Computed values

## hexagonal Hf2PbN (P63/mmc)
GGA-PBEsol results
remark: without LO-TO splitting
highest phonon wavenumber at q = 0 (without LO–TO splitting): 529 cm^-1

## CoCrO3 (R-3)
GGA-PBEsol results
remark: without LO-TO splitting
highest phonon wavenumber at q = 0 (without LO–TO splitting): 613 cm^-1

## trigonal Pd3AgCu2 (P-3m1)
PET-OMat-S (machine-learned potential) results
remark: without LO-TO splitting
highest phonon wavenumber at q = 0 (without LO–TO splitting): 233 cm^-1

## trigonal AlB5N6 (P3m1)
r2SCAN meta-GGA results
remark: without LO-TO splitting
highest phonon wavenumber at q = 0 (without LO–TO splitting): 1267 cm^-1

## Co2SnSi2 (P-3m1)
GGA-PBEsol results
remark: without LO-TO splitting
highest phonon wavenumber at q = 0 (without LO–TO splitting): 437 cm^-1

## trigonal Ga4NP2Sb (P3m1), +1% [1-100] uniaxial strain
MACE-MPA-0 (machine-learned potential) results
remark: without LO-TO splitting
highest phonon wavenumber at q = 0 (without LO–TO splitting): 485 cm^-1

## hexagonal vanadium monoselenide (P63/mmc), (0001) plane strained biaxially by -0.8%
r2SCAN meta-GGA results
remark: not the ground state; without LO-TO splitting
highest phonon wavenumber at q = 0 (without LO–TO splitting): 253 cm^-1

## cubic TiCuAl2 (Fm-3m)
GGA-PBEsol results
remark: without LO-TO splitting
highest phonon wavenumber at q = 0 (without LO–TO splitting): 332 cm^-1